DFT results

At the HSE06 on r2SCAN geometries level, a Ga atom (bonded to 4 O; 3.16 Å from the defect) at an O vacancy (charge +2; the missing O was bonded to 2 In and 2 Zn; nearest metals Zn at 2.1 Å, In at 2.3 Å, In at 2.4 Å, Zn at 2.6 Å and Ga at 3.2 Å) in InGaZnO4 with an amorphous structure (remark: such values missed their lab check; a learned potential made the glass) shows a C_Q(⁷¹Ga) of 27.9 MHz.